Computed values

r²SCAN+U run on zircon-type TmCrO₄ (remark: 4f levels left out) finished: computed band gap after filling with lithium = 0.23 eV
r²SCAN+U run on Sr₂Co₃O₈ (strontium cobalt oxide) (space group P1̄), element: Li finished: computed band gap after filling with lithium = 1.37 eV
r²SCAN+U run on LuFeF₆ (lutetium iron fluoride) (space group Fm3̄m) finished: computed band gap after filling with lithium = 3.53 eV
r²SCAN run on AlCrVO₇ (aluminum chromium vanadium oxide) (space group P1̄), element: Li finished: computed band gap after filling with lithium = 0.62 eV